First-principles data

6H-FeBaO$_3$ (#194)
functional: AM05
remark: doubtful: it includes the strain energy of another functional's geometry
formation energy per atom: -2.09 eV atom⁻¹

orthorhombic ordered ZnS$_{0.2}$Te$_{0.8}$ (#44)
functional: LDA
remark: doubtful: it includes the strain energy of another functional's geometry
formation energy per atom: -0.48 eV atom⁻¹